With r²SCAN, we obtain for Nd2O3 (space group P-3m1) a net moment of 1.20 μB/atom.
With HSE, we obtain for Ba2RuTaO6 (space group P4/mmm) a net moment of 0.11 μB/atom.
With r²SCAN, we obtain for CoNiIn2 (space group #123) a net moment of 0.31 μB/atom.
Calculations on Pd2Ni3 (space group Immm) (spins alternating (110) planes) with GGA-PBE yield a net moment of 0.00 μB/atom.
With GGA-PBE, we obtain for MnFePtNi5 (space group #74) a net moment of 1.24 μB/atom.
Calculations on CoPt2Ni (space group #8) (-0.5% uniaxial strain along [100]) with GGA-PBE yield a net moment of 0.81 μB/atom.
With r²SCAN, we obtain for L12 Ni3Pt a net moment of 0.70 μB/atom. In experiments on Ni3Pt (Pm-3m), the saturation moment per atom is 0.38 μB (Cu3Au type (L1_2), ordered, annealed, ordered; extrapolated to 0 K).
Calculations on KMnF3 (space group P4/mmm) (on the lattice of KFeF3) with DFT-LDA yield a net moment of 0.00 μB/atom.
Calculations on Mn2Co4GeSb (space group #166) with DFT-LDA yield a net moment of 1.32 μB/atom.
Calculations on Ti2MnOs (space group #225) (at 4.5 GPa) with GGA-PBEsol yield a net moment of 0.11 μB/atom.
With GGA-PBE, we obtain for Mn2FePtPd4 (space group Pmm2) (on the lattice of Mn2FePtNi4) a net moment of 1.13 μB/atom.
With GGA-PBE, we obtain for MnPtNi6 (space group P4/mmm) (at 5 GPa) a net moment of 0.85 μB/atom.